Calculated properties

Calculations on R-3m HgIn(11-20) on Fm-3m TaN(100) with r2SCAN+rVV10 yield a work per unit area to separate the interface into two free surfaces of 1.47 J/m^2, a smallest cross-interface atomic separation of 2.87 Å and a Φ(HgIn) − Φ(TaN) of 1.05 eV.
Calculations on orthorhombic ZrTe5(010) covered by body-centered tetragonal In(101) with r2SCAN+rVV10 yield a work per unit area to separate the interface into two free surfaces of 0.373 J/m^2, a smallest cross-interface atomic separation of 2.85 Å and a Φ(In) − Φ(ZrTe5) of -0.591 eV.
With r2SCAN+rVV10, we obtain for Fm-3m TiN(100) on F-43m ThNiSn(100) (remark: this method failed a lab check: work of separation) a work per unit area to separate the interface into two free surfaces of 1.79 J/m^2.
With r2SCAN+rVV10, we obtain for tetragonal CaMoO4(001) covered by tetragonal Fe2B(001) a smallest cross-interface atomic separation of 1.88 Å and an interface dipole of 0.632 eV.
Calculations on Al2NbTi3C2 in P3m1, #156 (partner: Ru(0001)) with r2SCAN+rVV10 yield a W_ad on Ru(0001) (r²SCAN+rVV10) of 5.62 J/m^2 and a wetting ratio W_ad/2γ with Ru(0001) (r²SCAN+rVV10) of 0.871.
Calculations on tetragonal W5Si3(100) covered by cubic TiW(100) [bcc (100)] with r2SCAN+rVV10 yield a work per unit area to separate the interface into two free surfaces of 3.65 J/m^2, a smallest cross-interface atomic separation of 2.41 Å and a Φ(TiW) − Φ(W5Si3) of -0.343 eV.
With r2SCAN+rVV10 with HSE06 band edges, we obtain for tetragonal K2HgO2(001) on a tetragonal CuInS2(110) substrate a VBM of K2HgO2 relative to CuInS2 of -0.368 eV and a CBM of K2HgO2 relative to CuInS2 of 1.73 eV.
Calculations on rhombohedral LaCuO2(11-20) covered by fcc Al(111), coincidence cell 4 with r2SCAN+rVV10 yield a smallest cross-interface atomic separation of 1.76 Å and an interface dipole of 1.98 eV.